Simulation summary

formula, symmetry, method, bulk modulus B [GPa]
AlCdCuS3, Cm, r2SCAN meta-GGA, 76
InNi4Gd, F-43m, r2SCAN meta-GGA, 144
CdZr, P4/mmm, r2SCAN meta-GGA, 93
Rh4YGe6, I-42m, DFT-LDA, 159
Ag2S, Cmcm, r²SCAN+rVV10, 46
Bi3La5, P63/mcm, r²SCAN+rVV10, 54
BiNdO2Br2, P4mm, r²SCAN+D4, 41
MoNb15In16O48, P1, r²SCAN+rVV10, 37
Li5Ca2Zn12, R-3m, r²SCAN+rVV10, 57
CdCu2SiSeS3, Cm, r2SCAN meta-GGA, 78
Cu2PtSc3, P-3m1, r2SCAN meta-GGA, 112
AlZn2AgSe4, I-42m, r²SCAN+rVV10, 66
GaHfScGe3, Amm2, r2SCAN meta-GGA, 101
Ag2GeTeS2, Imm2, r2SCAN meta-GGA, 52
ordered Hg0.5Zn0.5Se, P-4m2, r²SCAN+rVV10, 60
CuTaZr, P4/nmm, r2SCAN meta-GGA, 143